{"compound": "reaction AlCpCl* → AlCl* + (Cp)* on Al/Sc-terminated Al3Sc(111)", "method": "r2SCAN+rVV10//rev-vdW-DF2", "remark": "the same calculation in rev-vdW-DF2 missed its lab check", "ETS − EIS, with the adsorbed reactant as initial state [eV]": 0.34}
{"compound": "surface decomposition of CNH* to CN* + H* on the Si termination of NbSi2(10-12)", "method": "RPBE//rev-vdW-DF2", "remark": "the surface itself rearranges", "ETS − EIS, with the adsorbed reactant as initial state [eV]": 1.41}
{"compound": "reaction AlCpCl* → AlCl* + (Cp)* on Al/Co-terminated CoAl(110)", "method": "r2SCAN+rVV10//rev-vdW-DF2", "remark": "the same calculation in rev-vdW-DF2 missed its lab check; the slab's lower magnetic state isn't used", "ETS − EIS, with the adsorbed reactant as initial state [eV]": 0.59}
{"compound": "decomposition of surface-bound SiH3N(CH3)2 to surface-bound N(CH3)2 and SiH3 on silicon-terminated TaSi2(10-12)", "method": "optB88-vdW//rev-vdW-DF2", "remark": "the same calculation in rev-vdW-DF2 missed its lab check; the saddle has no imaginary mode on a rigid slab", "ETS − EIS, with the adsorbed reactant as initial state [eV]": 0.31, "TS energy vs. gas-phase reactant [eV]": -1.17}
{"compound": "dissociation of adsorbed C2H6 into adsorbed C2H5 and H on Ni(111)", "method": "RPBE//rev-vdW-DF2", "remark": "the reactant is unbound in this method, so this means little", "ETS − EIS, with the adsorbed reactant as initial state [eV]": 1.07}
{"compound": "reaction of adsorbed MoO2(NH2)Br2 to form adsorbed MoO2(HBr)(NH)Br at the molybdenum/nitrogen-terminated (001) face of beta-phase Mo2N", "method": "r2SCAN+rVV10//rev-vdW-DF2", "remark": "the same calculation in rev-vdW-DF2 missed its lab check; the top lies below the separated reactants or products", "ETS − EIS, with the adsorbed reactant as initial state [eV]": 1.66}
{"compound": "dissociation of adsorbed CH2 into adsorbed CH and H on Mo(111)", "method": "optB88-vdW//rev-vdW-DF2", "remark": "the same calculation in rev-vdW-DF2 missed its lab check", "ETS − EIS, with the adsorbed reactant as initial state [eV]": 0.41}
{"compound": "*CH2CHC → *CHCHC + *H on the Co/Si-terminated CoSi(100) facet", "method": "rev-vdW-DF2", "remark": "this method missed its lab check; the saddle is mainly another motion than the bond's breaking", "ETS − EIS, with the adsorbed reactant as initial state [eV]": 0.89}
{"compound": "reaction Me-amd* → CH3NC(CH3)NCH2* + H* on Rh(111)", "system": "Me-amd: N,N'-dimethylacetamidinate", "method": "r2SCAN+rVV10//rev-vdW-DF2", "remark": "the same calculation in rev-vdW-DF2 missed its lab check; the slab's lower magnetic state isn't used", "ETS − EIS, with the adsorbed reactant as initial state [eV]": 0.43}
{"compound": "the reaction Ni(tmeda)Cl2* → Ni(CH3N(CH3)CH2CHN(CH3)CH3)Cl2* + H* on Al/Ni-terminated NiAl(110) precovered with 6.1 Cl per nm²", "system": "1.64 nm² cell, tmeda: tetramethylethylenediamine", "method": "optB88-vdW//rev-vdW-DF2", "remark": "the same calculation in rev-vdW-DF2 missed its lab check on clean surfaces' barriers; the layer rearranges into a higher form than its reference, and a lower one may exist; the search may have missed a lower arrangement of the layer", "ETS − EIS, with the adsorbed reactant as initial state [eV]": 2.38, "TS energy vs. gas-phase reactant [eV]": 0.29, "ΔETS relative to the clean surface (gas-phase reference for both) [eV]": -0.22}
{"compound": "elementary step OH* → H* + O* on C49-TiSi2(021) with Si termination (cell axes a < c < b)", "method": "rev-vdW-DF2", "remark": "this method missed its lab check", "ETS − EIS, with the adsorbed reactant as initial state [eV]": 0.85}
{"compound": "dissociation of adsorbed HCHO into adsorbed CH2 and O on Ru(10-11)", "method": "rev-vdW-DF2", "remark": "this method missed its lab check", "ETS − EIS, with the adsorbed reactant as initial state [eV]": 0.65, "TS energy vs. gas-phase reactant [eV]": -1.29}
{"compound": "reaction Co(acac)* → Co* + acac* on Co(0001)", "system": "acac: acetylacetonate", "method": "RPBE//rev-vdW-DF2", "remark": "the saddle has no imaginary mode on a rigid slab", "ETS − EIS, with the adsorbed reactant as initial state [eV]": 0.63}
{"compound": "surface decomposition of SiBr2I* to SiBrI* + Br* on the Si termination of Mo3Si(110)", "method": "r2SCAN+rVV10//rev-vdW-DF2", "remark": "the same calculation in rev-vdW-DF2 missed its lab check", "ETS − EIS, with the adsorbed reactant as initial state [eV]": 0.30}
{"compound": "splitting of surface-bound SiHN(C(CH3)(NCH(CH3)2))(CH(CH3)2) into surface-bound SiH and N,N'-diisopropylacetamidinate fragments on the Si-terminated (111) face of CoSi2", "system": "iPr-amd: N,N'-diisopropylacetamidinate", "method": "RPBE//rev-vdW-DF2", "ETS − EIS, with the adsorbed reactant as initial state [eV]": 0.79}
{"compound": "H loss from cyclo[C(CH2CH3)CH2CH2CH2CH2]* to the surface, giving cyclo[C(CH2CH3)CH2CH2CH2CH]* + H*, on Al/Ir-terminated IrAl(110)", "method": "RPBE//rev-vdW-DF2", "ETS − EIS, with the adsorbed reactant as initial state [eV]": 0.56}